First-principles data

| compound | symmetry | theory | heat of formation [eV per atom] |
|---|---|---|---|
| Zr2MgH6 | R-3m | PBE | -0.47 |
| NiCeGe3 | Cmmm | r2SCAN | -0.60 |
| BiSr2Ba2Br5 | Immm | r2SCAN+rVV10 | -2.15 |
| ordered RbI0.75Br0.25 | R-3m | r2SCAN+rVV10 | -1.77 |
| V4KO5 | P1 | r2SCAN+U | -2.14 |
| Mo7Nb3La3S23 | C2/m | r2SCAN+rVV10 | -1.38 |
| Re4B5 | P63/mmc | r2SCAN | -0.37 |
| ScMnFe4Si4 | Pmc21 | r2SCAN | -0.40 |
| Ag5TlSe3 | P4/nbm | r2SCAN | -0.19 |
| CuTi3O | Cmcm | r2SCAN | -1.25 |
| SnP2Se6 | R3 | rev-vdW-DF2 | -0.14 |
| Co2Fe3Zr | Imm2 | r2SCAN | -0.15 |
| OsTcVP | I-4 | r2SCAN | -0.43 |
| BaAl2Te4 | I422 | HSEsol | -1.05 |
| IrNaRbO4 | P-1 | r2SCAN | -1.29 |
| MnGa2S4 | I-4 | PBE | -0.67 |